{"compound": "Hf₂NbN₃", "space_group": "No. 65", "method": "r²SCAN", "E − E(I4/mmm ordering) [meV atom⁻¹]": 9.115}